Simulation summary

Q: What does r²SCAN give for MnAl$_2$TiO$_6$ (#146) (under biaxial strain of -0.5% in the (0001) plane) (remark: not the ground state)?
A: The net magnetic moment is 0.5 μB/atom.

Task: estimate the r²SCAN result for Mn3Pt (P-4m2) (+1.5% biaxial strain in the (100) plane).
Answer: net magnetic moment 0.0 μB/atom